alpha-Bi2SeO5
functional: r2SCAN+D3(BJ)
longest distance from Se to its first shell of neighbours: 1.723 Å

Na2TaBiO6 (space group R3, no. 146), biaxial ε∥ = +1.6%, (10-10) plane
functional: DFT (PBEsol)
static dielectric constant: 52.6

CsIF6 (cesium hexafluoroiodate(V)) (space group R-3m, no. 166)
functional: DFT (PBEsol)
elastic constant C33: 20.32 GPa
elastic constant C44: 3.17 GPa
Poisson's ratio (Hill average): 0.302
longitudinal speed of sound in a polycrystal: 2.214 km/s
transverse speed of sound in a polycrystal: 1.179 km/s
elastic Debye temperature: 144.0 K

Zr3RhGa3Ge2 (space group P-62m, no. 189)
functional: HSEsol+SOC
density of states within about 0.2 eV of the Fermi level: 0.534 states/eV per atom

BaSrTiSe4 (space group P21/m, no. 11)
functional: HSE06 hybrid DFT
theoretical band gap: 2.64 eV

Ga2Al3P3N2 (space group R3m, no. 160)
functional: DFT (PBEsol)
volume: 16.3 Å³ per atom

Mg2Sc6NO (space group Fm-3m, no. 225)
functional: DFT (PBEsol)
formation energy: -1.09 eV per atom

CoTaO3 (space group R-3), on the lattice of CoVO3
functional: PBEsol+DMFT
theoretical band gap: 2.20 eV

Sr3Bi2O8 (space group R-3m, no. 166)
functional: HSE06 hybrid DFT
volume: 17.0 Å³ per atom

R-phase bismuth ferrite, -3% (0001) biaxial strain, out-of-plane dimension fixed
functional: PBEsol0
net magnetic moment: 0.00 μB per atom
experiment: BiFeO3 (perovskite): saturation moment per atom 0.01 μB (in a saturating field, 5 K, weak ferromagnetism of canted antiferromagnet, epitaxial film, SQUID magnetometry)

HgGeF6 (space group R-3)
functional: HSE06+BSE
binding energy of the lowest direct exciton: 1.751 eV
refractive index at 589 nm with excitons: 1.619

Mo2C (dimolybdenum carbide) (space group P-3m1, no. 164)
functional: SG4
formation energy: -0.14 eV per atom
experiment: Mo2C (phase not stated): formation enthalpy -10.9 kcal/mol, or -0.158 eV/atom (298 K)

CaAs2 (space group P21/m, no. 11)
functional: r2SCAN meta-GGA
formation energy: -0.86 eV per atom

SrCa2Zn (space group P4/mmm, no. 123)
functional: HSE06 hybrid DFT
formation energy: -0.08 eV per atom

LaZnGa2 (space group R-3m)
functional: HSE12s
lowest optical phonon at the zone centre (negative if imaginary): 72.79 cm⁻¹

FeCoNi2 (space group P4/mmm, no. 123), biaxial ε∥ = +2%, (001) plane
functional: DFT (PBEsol)
lowest optical phonon at the zone centre (negative if imaginary): 200.5 cm⁻¹

CdFe2SiP (space group I4mm, no. 107)
functional: HSE06 hybrid DFT
remark: without LO-TO splitting
highest zone-center phonon frequency: 445 cm⁻¹

RbKSe (space group F-43m, no. 216)
functional: DFT-LDA
mean electron effective mass: 0.30 electron masses

BaMgBiF (space group P4/nmm, no. 129), biaxial ε∥ = -1%, (001) plane
functional: r2SCAN+D3(BJ)
lowest optical phonon at the zone centre (negative if imaginary): 62.77 cm⁻¹
mean electronic relative permittivity: 7.099
long-wavelength refractive index (mean over directions): 2.664

Ge2Sn3 (space group R3m, no. 160)
functional: AM05
remark: doubtful: it includes the strain energy of another functional's geometry
formation energy: 0.04 eV per atom

TaTiSi2 (space group Amm2, no. 38)
functional: DFT (PBEsol)
theoretical band gap: 0.00 eV

BSi2P (space group I-42d), at 8 GPa
functional: vdW-DF3-opt1
lowest optical phonon at the zone centre (negative if imaginary): 190.5 cm⁻¹

TaZrCrMo3 (space group R3m, no. 160)
functional: DFT (PBEsol)
theoretical band gap: 0.00 eV

Ti2CrH2 (space group I4/mmm, no. 139)
functional: OFR2
density of states within about 0.2 eV of the Fermi level: 0.639 states/eV per atom